DFT results

* Nb36Ga17C18As (No. 187): r²SCAN bulk modulus 189 GPa
* Ho2Mo2C3 (No. 12): r²SCAN bulk modulus 170 GPa
* RbCd2Cl5 (Cmcm): r2SCAN+rVV10 bulk modulus 24 GPa
* Ti2MoPb (P4/mmm): DFT-LDA bulk modulus 149 GPa
* Zr2Ir (I4/mcm): DFT-LDA bulk modulus 149 GPa
* Rh2ZnSi (No. 225): r²SCAN bulk modulus 233 GPa
* NiRh4Ge2 (R-3m): r²SCAN bulk modulus 208 GPa
* V3Cr2 (I4/mmm): r²SCAN bulk modulus 159 GPa
* Y3GaN2 (No. 194): r2SCAN+rVV10 bulk modulus 115 GPa
* Ba7Pt5 (No. 12): r2SCAN+rVV10 bulk modulus 35 GPa
* ScRh7 (No. 225): r²SCAN bulk modulus 244 GPa
* SrPb15Se16 (Im-3m): r2SCAN+rVV10 bulk modulus 54 GPa
* Y2Ni16Zn (No. 160): r²SCAN bulk modulus 171 GPa
* Ba2MgAl7 (No. 115): r2SCAN+rVV10 bulk modulus 52 GPa
* DyGa3 (No. 221): r²SCAN bulk modulus 75 GPa
* Ca2GaGeN (No. 11): r²SCAN bulk modulus 61 GPa